* A15 Nb3Si: r2SCAN meta-GGA rigidity modulus 77.3 GPa, Young's modulus 203 GPa, Poisson coefficient 0.32, D_calc 7.69 g/cm³, bulk modulus 185 GPa, universal anisotropy index (5G_V/G_R + K_V/K_R − 6) 0.06 [measured: Nb3Si (Ti3P type, P42/n): density = 7.53 g/cm³]
* UCuGe in No. 187: r2SCAN meta-GGA U 6d electron count per atom (filled states) 2.7, U 6d-band center vs. E_F (occupied states) -2.68 eV, U 5f electron count per atom (filled states) 2.9, U 5f-band center vs. E_F (occupied states) -0.58 eV, Cu 3d electron count per atom (filled states) 9.6, Cu 3d-band center vs. E_F (occupied states) -3.53 eV
* Ba2In2Ge in No. 12: r2SCAN meta-GGA cell volume per atom 35 Å³ per atom
* SrMgCu2H6 in No. 15: r2SCAN meta-GGA Cu 3d electron count per atom (filled states) 9.8, band center ε_3d − E_VBM of occupied Cu states -2.22 eV, H 1s electron count per atom (filled states) 1.6, band center ε_1s − E_VBM of occupied H states -4.33 eV
* Fe2RhSi in F-43m: r2SCAN meta-GGA Fe 3d electron count per atom (filled states) 6.8, Fe 3d-band center vs. E_F (occupied states) -2.66 eV, Rh 4d electron count per atom (filled states) 8.4, Rh 4d-band center vs. E_F (occupied states) -3.69 eV, Si 3p electron count per atom (filled states) 3.1, Si 3p-band center vs. E_F (occupied states) -4.82 eV
* PuTiF7 in No. 4: r2SCAN+U F 2p electron count per atom (filled states) 5.5, band center ε_2p − E_VBM of occupied F states -5.54 eV
* NaZnCrCl6 in No. 163: r2SCAN+U shifted to the HSE06 gap long-wavelength index of refraction 1.82, electronic contribution to the dielectric constant 3.32, refractive index at 589 nm 1.86, optical birefringence (λ → ∞) 0.038, birefringence at 589 nm 0.044, Abbe value 27
* CePd2Ga2 in No. 129: r2SCAN meta-GGA D_calc 8.49 g/cm³